Calculated properties

Formula & Symmetry & Case & Functional & Remark & Enthalpy of formation [eV per atom] & experiment \\
\hline
Hg$_{2}$Mg$_{2}$Se$_{3}$Te & Cm & - & PBEsol+D3(BJ) & doubtful: it includes the strain energy of another functional's geometry & -0.56 & - \\
FeRbF$_{4}$ & P4/mmm & - & LDA & doubtful: it includes the strain energy of another functional's geometry & -2.64 & - \\
α-Ga2O3 & R-3c & - & MACE-MPA-0 (machine-learned potential) & - & -1.99 & Ga2O3 (C2/m): formation enthalpy = -1080 kJ/mol, or -2.24 eV/atom (298 K) \\
Ga$_{4}$Sb$_{3}$P & P$\bar{4}$3m & - & PBE & - & -0.18 & - \\
Ga$_{2}$In$_{4}$P$_{3}$As$_{3}$ & Cm & - & PET-OMat-S (machine-learned potential) & - & -0.26 & - \\
PbSi3Ge4 & P3m1 & - & LDA & doubtful: it includes the strain energy of another functional's geometry & 0.15 & - \\
CSi$_{3}$O$_{8}$ & P3m1 & - & SevenNet-l3i5 (machine-learned potential) & - & -2.19 & - \\
SnCdAu$_{3}$ & P3m1 & - & AM05 & doubtful: it includes the strain energy of another functional's geometry & -0.13 & - \\
Ta$_{3}$CS$_{2}$ & Amm2 & - & r2SCAN & - & -0.46 & - \\
AlBAsSb & R3m & - & PET-OMat-S (machine-learned potential) & doubtful: it includes the strain energy of another functional's geometry & 0.29 & - \\
wurtzite SnC & P63mc & - & LDA & doubtful: it includes the strain energy of another functional's geometry & 0.79 & - \\
Mo6AlSi & Pm-3 & - & PBE & - & -0.29 & - \\
SnSiO$_{4}$ & R$\bar{3}$m & - & SevenNet-l3i5 (machine-learned potential) & - & -1.99 & - \\
Ag$_{6}$RhIr & P$\bar{6}$m2 & - & vdW-DF-cx & doubtful: it includes the strain energy of another functional's geometry & 0.33 & - \\
SrSnBr4 & P4/nmm & - & r2SCAN+D3(BJ) & - & -1.68 & - \\
AlInN$_{2}$ & R$\bar{3}$m & - & rev-vdW-DF2 & - & -0.50 & - \\
SiSn & Pmm2 & - & SevenNet-l3i5 (machine-learned potential) & - & 0.15 & - \\
rutile FeF2 & P42/mnm & - & PBEsol & - & -1.82 & formation enthalpy = -705.8 kJ/mol (rutile type, 298 K) \\
KYPt2P2 & Pmm2 & - & PET-MAD-S 1.6 (machine-learned potential) & - & -0.99 & - \\
MoPtSe$_{2}$Te$_{2}$ & P3m1 & - & SevenNet-l3i5 (machine-learned potential) & doubtful: it includes the strain energy of another functional's geometry & -0.28 & - \\
Nb$_{3}$Zr$_{2}$N$_{5}$ & I4/mmm & - & PET-OMat-S (machine-learned potential) & - & -1.27 & - \\
ScBN$_{2}$ & Amm2 & - & vdW-DF-C09 & doubtful: it includes the strain energy of another functional's geometry & -1.49 & - \\
Ge$_{3}$N$_{4}$ & P31c & - & LDA & - & -0.33 & Ge3N4 (phase not stated): formation enthalpy = -65.3 kJ/mol (298 K) \\
BaSrCdO3 & Imm2 & - & PBE & doubtful: it includes the strain energy of another functional's geometry & -1.98 & - \\
Zn2AsBr & P3m1, #156 & - & PBEsol & - & -0.34 & - \\
TiSiC2 & P63mc & - & PBEsol & - & -0.09 & - \\
CaFe2P2 & I4/mmm & - & r2SCAN & - & -0.73 & - \\
Ru$_{6}$TiGe$_{3}$Si$_{3}$ & P3m1 & - & MACE-MPA-0 (machine-learned potential) & - & -0.28 & - \\
Ti3Fe5 & Im-3m & - & SevenNet-l3i5 (machine-learned potential) & - & -0.34 & - \\
SrSnNb2O6 & P4/mmm & - & PBEsol & - & -2.50 & - \\
MnSbS$_{2}$Br & C2/m & FM spin arrangement & PBE & doubtful: it includes the strain energy of another functional's geometry & -0.50 & - \\
AlB6N4As3 & Cm & - & AM05 & - & -0.44 & - \\